{"formula": "LuBiO3", "sg": "Pnma", "case": "gap: HSE06, wavelength: 589, thickness: 500", "xc": "r2SCAN with independent particles and HSE06's gap, where absorption reaches 1 per μm", "photon energy at which absorption reaches 1 per μm [eV]": 4.28}
{"formula": "Na3Mn2O5", "sg": "P-1, triclinic", "case": "gap: HSE06, wavelength: 589, thickness: 500", "xc": "r2SCAN+U with independent particles and HSE06's gap, where absorption reaches 1 per μm", "photon energy at which absorption reaches 1 per μm [eV]": 2.71}